We ran DFT (PBE) on WReS3Se in P3m1 (remark: doubtful: it includes the strain energy of another functional's geometry) and found that its energy relative to the composition-weighted average of W2S3Se and Re2S3Se in their P3m1 forms is 16.24 meV atom⁻¹.
We ran SevenNet-0 (machine-learned potential) on W3ReS6Se2 in P3m1 (remark: doubtful: it includes the strain energy of another functional's geometry) and found that its energy relative to the composition-weighted average of W2S3Se and Re2S3Se in their P3m1 forms is 6.775 meV atom⁻¹.